DFT results

| Crystal | Space group | Functional | Result | experiment |
|---|---|---|---|---|
| Ga₂InN₃ | P3̄m1, no. 164 | PBE | volumetric mass density 7.554 g cm⁻³; average distance from each atom to its closest neighbor 2.199 Å; unit-cell parameter a 3.127 Å; lattice parameter c 15.38 Å; Ga-site bond length averaged over the 6 nearest neighbours 2.175 Å | - |
| HAlO₂ | Pa3̄, no. 205 | PBEsol | volumetric mass density 3.682 g cm⁻³; average distance from each atom to its closest neighbor 1.379 Å; unit-cell parameter a 4.765 Å; Al-site bond length averaged over the 6 nearest neighbours 1.954 Å | HAlO2 (phase not stated): density = 3.03 g/cm³ |